Calculated properties

crystal; space group; case; method; result
H2KLiS2; P-4m2; at 12 GPa; GW (G0W0@LDA); calculated smallest valence-to-conduction band gap at the same k-point 3.907 eV
H2MgNi; P4/mmm; +3% biaxial strain in the (001) plane; PET-OMAD-S (machine-learned potential); volume per atom 8 Å³/atom